SiON wet-etch step in which H3PO4 and H3O⁺ jointly cleave the Si-N bond of the model cluster Si(OSiH3)(NH2)2-NHSiH3 in water, 3 further explicit waters, etchant at 1 mol/L, its parts already together, associative path / LC-ωPBE-D3(BJ)/SMD//B3LYP-D4 (remark: this method missed its lab check) / Gibbs energy of the sixth intermediate relative to the separated reactants (adduct, 25 °C) -119.5 kJ/mol / Gibbs energy of the seventh transition state relative to the separated reactants (Si-N breaks, 25 °C) -77.2 kJ/mol / Gibbs energy of the product complex relative to the separated reactants (25 °C) -127.4 kJ/mol